| Crystal | Space group | Case | Method | Remark | Result |
|---|---|---|---|---|---|
| Sc4Ti3O12 | P-1 | - | HSE06 | - | largest eigenvalue of the κ_l tensor at room temperature (HSE06 + BTE) 3.66 W/m·K |
| Hf2MoO6 | P-1 | temperature: 300 | HSE06 | without scattering by spins | largest eigenvalue of the κ_l tensor at room temperature (HSE06 + BTE) 24.50 W/m·K; orientation-averaged phonon thermal conductivity at room temperature excluding phonon-isotope scattering (BTE with the HSE06 hybrid functional) 18.99 W/m·K; κ_L along a at room temperature (HSE06, BTE) 24.47 W/m·K; lattice thermal conductivity κ_b at room temperature from HSE06 BTE calculations 14.85 W/m·K; κ_L along c at room temperature (HSE06, phonon BTE) 17.84 W/m·K |
| Al6Ge5 | R-3c | - | HSE06 | - | largest eigenvalue of the κ_l tensor at room temperature (HSE06 + BTE) 6.94 W/m·K |
| LaAgO2 | R-3m | - | HSE06 | - | largest eigenvalue of the κ_l tensor at room temperature (HSE06 + BTE) 18.24 W/m·K |
| Ti3GeO8 | P2/m | temperature: 300 | HSE06 | - | largest eigenvalue of the κ_l tensor at room temperature (HSE06 + BTE) 8.21 W/m·K; orientation-averaged phonon thermal conductivity at room temperature excluding phonon-isotope scattering (BTE with the HSE06 hybrid functional) 5.62 W/m·K; four-phonon scattering fraction for heat-carrying phonons at room temperature (BTE, HSE06) 16.7 %; κ-weighted median phonon MFP (HSE06, BTE, 300 K) 6.5 nm; κ_L along a at room temperature (HSE06, BTE) 3.99 W/m·K; lattice thermal conductivity κ_b at room temperature from HSE06 BTE calculations 8.21 W/m·K |
| Ga2GeTe | I-42d | - | HSE06 | - | largest eigenvalue of the κ_l tensor at room temperature (HSE06 + BTE) 9.76 W/m·K; HSE06 isotope effect P = κ_pure/κ_nat − 1 on the lattice thermal conductivity at room temperature 2.77 % |
| TiGe2O6 | C2/c | temperature: 300 | HSE06 | - | largest eigenvalue of the κ_l tensor at room temperature (HSE06 + BTE) 6.02 W/m·K; orientation-averaged phonon thermal conductivity at room temperature excluding phonon-isotope scattering (BTE with the HSE06 hybrid functional) 4.39 W/m·K; four-phonon scattering fraction for heat-carrying phonons at room temperature (BTE, HSE06) 24.5 %; κ-weighted median phonon MFP (HSE06, BTE, 300 K) 10.6 nm; κ_L along a at room temperature (HSE06, BTE) 3.56 W/m·K; lattice thermal conductivity κ_b at room temperature from HSE06 BTE calculations 3.66 W/m·K |
| KNb3O8 | P21/c | temperature: 300 | HSE06 | - | largest eigenvalue of the κ_l tensor at room temperature (HSE06 + BTE) 3.05 W/m·K; orientation-averaged phonon thermal conductivity at room temperature excluding phonon-isotope scattering (BTE with the HSE06 hybrid functional) 2.09 W/m·K; four-phonon scattering fraction for heat-carrying phonons at room temperature (BTE, HSE06) 9.0 %; κ-weighted median phonon MFP (HSE06, BTE, 300 K) 10.1 nm; κ_L along a at room temperature (HSE06, BTE) 1.94 W/m·K; lattice thermal conductivity κ_b at room temperature from HSE06 BTE calculations 3.05 W/m·K |
| Lu2UO6 | Immm | temperature: 300 | HSE06 | - | largest eigenvalue of the κ_l tensor at room temperature (HSE06 + BTE) 6.99 W/m·K; orientation-averaged phonon thermal conductivity at room temperature excluding phonon-isotope scattering (BTE with the HSE06 hybrid functional) 6.58 W/m·K; four-phonon scattering fraction for heat-carrying phonons at room temperature (BTE, HSE06) 7.0 %; κ-weighted median phonon MFP (HSE06, BTE, 300 K) 15.4 nm; κ_L along a at room temperature (HSE06, BTE) 6.23 W/m·K; lattice thermal conductivity κ_b at room temperature from HSE06 BTE calculations 6.99 W/m·K |
| ZnBeSe2 | I-42d | - | HSE06 | - | largest eigenvalue of the κ_l tensor at room temperature (HSE06 + BTE) 18.21 W/m·K |
| Mg6SeS5 | C2/m | temperature: 300 | HSE06 | - | largest eigenvalue of the κ_l tensor at room temperature (HSE06 + BTE) 6.34 W/m·K; orientation-averaged phonon thermal conductivity at room temperature excluding phonon-isotope scattering (BTE with the HSE06 hybrid functional) 5.91 W/m·K; four-phonon scattering fraction for heat-carrying phonons at room temperature (BTE, HSE06) 10.4 %; κ-weighted median phonon MFP (HSE06, BTE, 300 K) 38.2 nm; κ_L along a at room temperature (HSE06, BTE) 6.02 W/m·K; lattice thermal conductivity κ_b at room temperature from HSE06 BTE calculations 5.66 W/m·K |
| alpha-Hg2MoO4 | - | temperature: 300 | HSE06+D3 | - | largest eigenvalue of the κ_l tensor at room temperature (HSE06 + BTE) 3.56 W/m·K; orientation-averaged phonon thermal conductivity at room temperature excluding phonon-isotope scattering (BTE with the HSE06 hybrid functional) 1.96 W/m·K; four-phonon scattering fraction for heat-carrying phonons at room temperature (BTE, HSE06) 18.9 %; κ-weighted median phonon MFP (HSE06, BTE, 300 K) 19.3 nm; κ_L along a at room temperature (HSE06, BTE) 2.00 W/m·K; lattice thermal conductivity κ_b at room temperature from HSE06 BTE calculations 0.85 W/m·K |